Computed values

wurtzite SiGe (No. 186)
functional: r2SCAN
C44: 50.81 GPa
Poisson's ratio (Voigt–Reuss–Hill average): 0.198
polycrystalline longitudinal sound velocity: 6.567 km/s
speed of sound (shear waves, polycrystal): 4.030 km/s
Debye temperature derived from elastic moduli: 477.8 K

triclinic InGa5P3Sb3 (No. 1), neutral antisite antimony on the gallium sublattice (Sb(Ga)) (site 2 of 5), 24-atom cell
functional: r2SCAN
mean outward NN displacement Δr around the defect: 0.250 Å
maximum host-atom displacement: 0.871 Å